## GaAsSiS [P3m1]
SevenNet-l3i5+D3(BJ) (machine-learned potential) results
bulk modulus: 41 GPa

## Rh3Sc2Ca [P4/mmm]
PET-OMat-S (machine-learned potential) results
bulk modulus: 101 GPa

## Ag2BeGeS4 [I-4]
PET-OMAD-S (machine-learned potential) results
bulk modulus: 72 GPa

## K2Cs2OCl2 [I4/mmm]
DFT-PBEsol results
bulk modulus: 16 GPa

## AlIn2NAs2 [I-4m2]
PET-OMat-S (machine-learned potential) results
bulk modulus: 70 GPa

## GaCuPdIr [F-43m]
DFT-PBEsol results
bulk modulus: 220 GPa

## RhSrGeSi2 [I4mm]
HSEsol results
bulk modulus: 109 GPa

## InAu2 [I4/mmm]
DFT-PBEsol results
bulk modulus: 113 GPa

## NbZrSi2Sb2 [P4mm]
PET-OMat-S (machine-learned potential) results
bulk modulus: 114 GPa

## Sc4SnO8 [C2/m]
DFT-PBEsol results
bulk modulus: 116 GPa

## ScNiSi [P-62m]
PET-OMat-S (machine-learned potential) results
bulk modulus: 133 GPa

## NiPtRu2 [Pmm2]
MACE-MPA-0 (machine-learned potential) results
bulk modulus: 257 GPa